{"compound": "GaN/AlGaN (Al fraction 0.375) interface (substrate: In0.125Al0.875N(0001))", "method": "HSE06 + SOC", "CBO (Al0.375Ga0.625N − GaN) [eV]": 0.426, "calculated band gap Eg of GaN [eV]": 3.272, "calculated band gap Eg of Al0.375Ga0.625N [eV]": 4.009}